Computed values

dissociation of adsorbed RuCl(CO)₂ into Ru(CO)₂* and Cl* on Al-terminated RuAl(100) | r2SCAN+rVV10//rev-vdW-DF2 (remark: the same calculation in rev-vdW-DF2 missed its lab check) | intrinsic activation energy of the surface step, from the adsorbed reactant: 0.27 eV